{"compound": "ordered Mg₀.₅Cd₀.₅ZnSiO₄", "space_group": "C2", "system": "biaxial ε∥ = -1%, (010) plane", "method": "SCAN", "mean electron mass [m_e]": 0.36}
{"compound": "ordered Cd₀.₅Zn₀.₅S₀.₇₅Se₀.₂₅", "space_group": "P3m1", "system": "ε_[1-100] = +3.6%, uniaxial", "method": "PBE+D3(BJ)", "mean electron mass [m_e]": 0.14}
{"compound": "GaInO₃", "space_group": "Cm", "system": "ε_[010] = -2%, uniaxial", "method": "PBEsol", "mean electron mass [m_e]": 0.18}
{"compound": "Al₂ScGa₃N₆", "space_group": "P31m", "method": "SCAN", "mean electron mass [m_e]": 0.24}
{"compound": "MgZnSe2", "space_group": "P3m1", "method": "PBE", "mean electron mass [m_e]": 0.13}
{"compound": "ordered Cd₀.₅Zn₀.₅Te", "space_group": "P3m1", "method": "r2SCAN", "mean electron mass [m_e]": 0.10}
{"compound": "HfMg₂SiO₆", "space_group": "R3", "method": "r2SCAN", "mean electron mass [m_e]": 0.63}
{"compound": "GaAlAs2", "space_group": "Cm", "system": "+1.6% uniaxial strain along [100]", "method": "PW91", "mean electron mass [m_e]": 0.07}
{"compound": "ordered Ga₀.₅Al₀.₅P₀.₇₅As₀.₂₅", "space_group": "Pm", "system": "biaxial ε∥ = +3.6%, (100) plane", "method": "PBE+D3(BJ)", "mean electron mass [m_e]": 0.10}
{"compound": "matlockite-type BaFCl", "method": "PW91", "mean electron mass [m_e]": 0.57}
{"compound": "elemental selenium", "space_group": "P3₁21", "system": "ε_[11-20] = -1%, uniaxial", "method": "LDA", "remark": "doubtful: the gap is so narrow that the bands may be inverted", "mean electron mass [m_e]": 0.05}
{"compound": "ordered GeS₀.₂₅Se₀.₆₂₅Te₀.₁₂₅", "space_group": "Pm", "system": "ε_[100] = -2%, uniaxial", "method": "rev-vdW-DF2", "mean electron mass [m_e]": 0.29}
{"compound": "ordered Si₁.₅Ge₁.₅N₄", "space_group": "Cc", "system": "+3.6% shear, axes [001] and [010]", "method": "PBEsol", "mean electron mass [m_e]": 0.38}
{"compound": "Ga₃P₂As", "space_group": "P3m1", "system": "biaxial ε∥ = +0.8%, (0001) plane", "method": "GLLB-SC", "mean electron mass [m_e]": 0.20}
{"compound": "Tl2SrPbI6", "space_group": "C2/m", "system": "-3% biaxial strain in the (001) plane", "method": "PBEsol", "mean electron mass [m_e]": 0.30}
{"compound": "ordered Ga₀.₅Al₀.₅P₀.₅Sb₀.₅", "space_group": "Pmm2", "method": "PW91", "remark": "doubtful: the gap is so narrow that the bands may be inverted", "mean electron mass [m_e]": 0.15}
{"compound": "VTaO₅", "space_group": "Pm", "system": "in the unit cell of TaNbO₅", "method": "r2SCAN", "remark": "doubtful", "mean electron mass [m_e]": 0.84}
{"compound": "GeSi₂", "space_group": "P3m1", "system": "ε_[0001] = +2%, uniaxial", "method": "GFN1-xTB (tight binding)", "mean electron mass [m_e]": 0.32}
{"compound": "AlIn₂Sc₃N₆", "space_group": "C2/m", "system": "biaxial ε∥ = +3%, (001) plane", "method": "GLLB-SC", "mean electron mass [m_e]": 0.30}
{"compound": "SrAs₂O₆", "space_group": "P-31m", "method": "r2SCAN", "mean electron mass [m_e]": 0.46}
{"compound": "ordered MoSe₀.₇₅Te₁.₂₅", "space_group": "Pm", "system": "ε_biax = -3% in the (001) plane, all other strains zero", "method": "rev-vdW-DF2", "remark": "doubtful", "mean electron mass [m_e]": 0.42}
{"compound": "SnPbS4", "space_group": "P3m1", "method": "r2SCAN", "mean electron mass [m_e]": 0.41}
{"compound": "titanium orthosilicate", "space_group": "P6₃mc", "method": "PBEsol", "mean electron mass [m_e]": 2.80}
{"compound": "ilmenite-type cadmium metastannate", "system": "biaxial ε∥ = -0.5%, (0001) plane", "method": "PBEsol", "mean electron mass [m_e]": 0.17}
{"compound": "Y4AsO4Cl", "space_group": "P2/m", "method": "PBE", "mean electron mass [m_e]": 0.70}
{"compound": "ordered In₀.₅Al₀.₅BP₂", "space_group": "Amm2", "system": "+2% uniaxial deformation along [001], cell otherwise fixed", "method": "AM05", "remark": "doubtful: the gap is so narrow that the bands may be inverted", "mean electron mass [m_e]": 0.51}
{"compound": "GaAl2BN4", "space_group": "P1", "method": "PBEsol", "remark": "doubtful: the cells may differ in a second way, such as a distortion that only some of them made, so their differences needn't come from the stated change", "mean electron mass [m_e]": 0.44}
{"compound": "tetragonal barium metatitanate", "space_group": "P4mm", "system": "biaxial ε∥ = -3%, (100) plane", "observed": "BaTiO3 (P4mm): electron mass = 6.5 m_e (n-type)", "method": "PBEsol", "mean electron mass [m_e]": 0.60}
{"compound": "TiSnBa₂O₆", "space_group": "Amm2", "method": "rSCAN", "mean electron mass [m_e]": 0.46}
{"compound": "K₃SbTe₄", "space_group": "R3c", "system": "ε_[11-20] = -0.8%, uniaxial", "method": "PBE", "mean electron mass [m_e]": 0.46}
{"compound": "SnSi₅Ge₆", "space_group": "Pm", "method": "PBE", "remark": "doubtful: the gap is so narrow that the bands may be inverted", "mean electron mass [m_e]": 0.14}
{"compound": "Sr₃SiSe", "space_group": "P3m1", "method": "PBEsol", "mean electron mass [m_e]": 0.34}